compound & space group & case & method & result \\
\hline
Ga4Al2AsSb5 & P1 & In substituting for Ga (next to 4 Sb), 1 in 12 & hybrid DFT (HSE06) & computed widest band gap in the vicinity of the Fermi level 1.047 eV; computed highest occupied to lowest unoccupied eigenvalue gap 1.047 eV \\
CdO & Pm-3n & (111) surface, 7.2 Å film & DFT-PBEsol & ionisation energy 6.00 eV \\
MgSr$_{8}$Ba$_{2}$(110) surface & C2/m & 18.2 Å thin film & DFT-PBEsol & DOS within ~0.2 eV of E$_{F}$ 1.381 states/eV per atom \\
Rh$_{5}$Sc$_{6}$Ge & Immm & neutral vacant rhodium site (VRh) (site 1 of 3), 24-atom cell, chemical potentials of the pure elements & DFT-PBEsol & ΔE$_{f}$ 1.88 eV \\